First-principles data

Task: estimate the r²SCAN result for Nb3MoAs6 (Cm).
Answer: mass density 7.271 g/cm^3, average nearest-neighbor distance 2.552 angstrom, a-axis lattice constant 13.69 angstrom, length of lattice vector b 3.349 angstrom, c-axis lattice parameter 9.909 angstrom and conventional unit-cell parameter β 124.1 °

Task: estimate the BEEF-vdW result for a (10-10)-oriented surface of ZrCuAl (P-62m) (22.7 Å slab).
Answer: mean density of states in a window of roughly ±0.2 eV centred on EF 0.649 states/eV per atom

Q: What does PBEsol+SOC give for a (010) film of CaPtGa2 (about 10 Å thick)?
A: The electron work function is 2.84 eV.

Task: estimate the PBEsol+D3(BJ) result for the neutral V_Te defect (site 3 of 5) in Bi3SbSTe5 (Cm) (30-atom supercell, referenced to the pure elements) (remark: doubtful: it includes the strain energy of another functional's geometry).
Answer: formation enthalpy 2.08 eV

Q: What does r2SCAN+SOC give for the (110) surface of ScAu (Pm-3m) (19.0 Å film)?
A: The mean density of states in a window of roughly ±0.2 eV centred on EF is 0.740 states/eV per atom.

Task: estimate the PBEsol result for the neutral La_i defect in LaNi3Cu2 (P6/mmm) (36-site supercell).
Answer: mean density of states in a window of roughly ±0.4 eV centred on EF 0.594 states/eV per atom

Task: estimate the HSE06 result for SrPdP (P-6m2) (remark: doubtful: it includes the strain energy of another functional's geometry).
Answer: formation enthalpy -1.11 eV atom⁻¹

Task: estimate the AM05 result for the Bi_Nb defect in Nb3Au (Pm-3n) (1 in every 24 substituted).
Answer: mean density of states in a window of roughly ±0.4 eV centred on EF 1.078 states/eV per atom

Q: What does PBEsol give for S substituting for O (site 3 of 3) in Gd2Ge2O7 (C2/m) (1 in 21)?
A: The energy of substitution is 2.66 eV.

Task: estimate the PBEsol result for a thin film exposing the (100) face of CoZnSn (~10 Å thick, indexed on the ordered crystal's axes).
Answer: calculated E_gap 0.00 eV

Task: estimate the r²SCAN result for the neutral Ta_Nb defect (site 2 of 2) in Ta3Nb2CrC6 (P3m1) (48-site supercell).
Answer: mean density of states in a window of roughly ±0.4 eV centred on EF 0.306 states/eV per atom, spin polarization near the Fermi level -2.65 %, net magnetic moment of the simulation cell (spin only) 8.885 μ_B and maximum spin magnetic moment on a single atom 2.287 μ_B

Task: estimate the r2SCAN+D3(BJ) result for a neutral Pd-on-Nb antisite (site 1 of 2) in Ti4Nb3Pd (Pmmm) (32-atom cell).
Answer: mean density of states in a window of roughly ±0.4 eV centred on EF 1.308 states/eV per atom

Q: What does r2SCAN+SOC give for a (010)-oriented surface of SrAg2InGa (Imm2) (8.9 Å slab) (remark: doubtful: it includes the strain energy of another functional's geometry)?
A: The surface energy γ is 0.80 J/m².

Q: What does PBEsol give for the neutral V_Pt defect (4-fold site) in Y2Pt3PdGe4 (P-4m2) (30-site supercell)?
A: The mean density of states in a window of roughly ±0.4 eV centred on EF is 0.487 states/eV per atom.

Q: What does r²SCAN give for a (11-20)-oriented surface of RuCo2PtAl4 (R-3m) (6.2 Å slab)?
A: The surface energy γ is 2.14 J/m².

Q: What does HSE06 give for the (010) surface of Sc3MoN4 (P2/c) (12.4 Å film)?
A: The calculated E_gap is 0.30 eV.